Computed values

compound & case & functional & remark & ΔE for detaching one adatom to infinite separation on the surface [eV] \\
\hline
a 3-atom Zn cluster on α-cristobalite SiO2(101) with 2.4 OSiMe3 and 2.4 OH per nm² & lowest form found, unreacted with the surface & GGA-PBEsol & the same calculation in r2SCAN+rVV10 missed its lab check; an atom lies within the surface; may include a change of the surface itself; includes the cost of raising sunken adatoms to the surface & 0.40 \\
3-atom silver cluster supported on β-Si$_3$N$_4$(10$\bar{1}$0) bearing 4.5 NH$_2$ and 4.5 NH per square nanometre & putative global minimum, unreacted with the surface & r2SCAN+rVV10 & this method missed its lab check; may include a change of the surface itself & 1.07 \\
Re cluster with 4 atoms on Al(111) & lowest-energy configuration found, surface reaction allowed & GGA-PBEsol & the same calculation in r2SCAN+rVV10 missed its lab check; includes a reaction with the surface; rests on an intact structure that is metastable against reacting with the surface & 6.98 \\